Simulation summary

KLaSSe (space group R3m) was studied in r2SCAN, where its static εr equals 11.9. MgTiNi4 (space group F-43m) was studied in r2SCAN, where its λep equals 0.166 and its electron mean free path at room temperature equals 6.448 nm. Within AM05, Cs3SeO4H (space group P-43m) is found to have an elastic stiffness constant C44 of 9.62 GPa, a Poisson's ratio νH in the Hill approximation of 0.267, a polycrystalline longitudinal elastic wave velocity vl of 2.753 km/s, a shear sound speed (polycrystalline) of 1.553 km/s and a Debye temperature (elastic) of 173.8 K. BaLaCoO4 (space group I4mm) was studied in mBEEF, where its magnetization M equals 0.39 μB per atom.